According to rev-vdW-DF2, RhAgCu2 (space group Fm-3m) has a ΔHf of 0.13 eV atom⁻¹.
According to HSE, Ca3In6BiSb2 (space group C2/m) has a N(E) within ~0.4 eV of EF of 0.363 states/eV per atom and a formation energy referenced to the P4/mmm phases of CaIn2Bi and CaIn2Sb of 0.341 meV per atom.
At the HSE level, Hf2N2Se (space group P63/mmc) ((0001)-plane biaxial strain: +0.75%) shows a frequency of the lowest Γ-point optical mode (negative values denote imaginary frequencies) of 51.47 1/cm.
According to GGA-PBEsol, Ca2CdTeO6 (space group R3) has a static dielectric constant of 12.9.
According to HSE, Sc4RuCo (space group I422) has a N(E) within ~0.2 eV of EF of 0.659 states/eV per atom.
According to DFT-LDA, PdCuIn2 (space group Fm-3m) has a ΔHf of -0.22 eV atom⁻¹.
At the AM05 level, Ba2Zn2SnAs (space group P-6m2) shows a N(E) within ~0.2 eV of EF of 0.745 states/eV per atom.
According to HSE, ordered MgSe0.5Te0.5 (space group P3m1) (applied [0001]–[1-100] shear of +6.75%) has a computed E_gap of 2.60 eV.
According to r2SCAN+D3(BJ), 2H-SnS2 (space group P-3m1) (+2.4% uniaxial strain along [11-20]) has an average strain perpendicular to the loading direction of -0.657 %.
At the r2SCAN+rVV10 level, Zn2Ni3In (space group R-3m) shows a ΔHf of 0.08 eV atom⁻¹.
At the r2SCAN0+SOC level, Cd4PbS4Se (space group R3m) shows a computed Eg (direct) of 2.559 eV.
According to HSE, TiMoN (space group P4/mmm) has a N(E) within ~0.2 eV of EF of 0.620 states/eV per atom and an average band velocity magnitude at EF of 4.936 10⁵ m/s.